Calculated properties

tetragonal Ba1 Ni2 Sb1 Sn1 (P4/nmm), (1 0 0)-oriented surface, 4.5-Å-thick slab; r2SCAN+rVV10; computed E_gap 0.0 eV
orthorhombic Pb4 S5 Se2 Sn4 Te1 (Immm); CAM-B3LYP (remark: doubtful: the cell and its end members may not have kept one structure); ΔE_mix vs. Cmmm Pb2Sn2SeTe3 and Cmmm Pb2Sn2SeS3 27.09 meV/atom
monoclinic Cd3 Hg2 Se2 Te3 (Cm); PET-OMAD-S (machine-learned potential); modulus of rigidity (Hill average) 13.47 GPa; Young's modulus (Voigt–Reuss–Hill average) 36.65 GPa; Poisson's ratio from the Hill-averaged bulk and shear moduli 0.360; polycrystalline longitudinal sound velocity 3.042 km s⁻¹; polycrystalline shear wave velocity 1.423 km s⁻¹; Debye temperature derived from elastic moduli 150.4 K
Pt5PdCu6 (P2/m), (001) surface, 19.5 Å film; r2SCAN+D3(BJ)-ATM; surface energy per unit area 1.8 J/m²
tetragonal Al4 Co2 Ni1 Ru1 (P4/mmm), Pd incorporated on the Ru sublattice, on 1 of 4 sublattice sites; optB88-vdW; electronic density of states near the Fermi level (within about 0.4 eV) 0.439 states/eV per atom
strontium fluorotitanate, (110) surface slab, ~9 Å thick, indexed on the ordered crystal's axes, outermost F replaced by Cl; GGA-PBEsol; avg. NN distance rNN 2.009 Å; thickness d from the bottommost to the topmost atom 9.336 Å; substituent–host NN distance in the slab 2.235 Å
tetragonal Au1 Cu2 Zn1 (I-4m2), (1 0 0)-oriented surface, 5.6-Å-thick slab; GGA-PBEsol; electron work function 4.6 eV
monoclinic Ni2 Ti3 Zr2 (C2/m), (0 1 0)-oriented surface, 9.7-Å-thick slab; HSE; computed E_gap 0.0 eV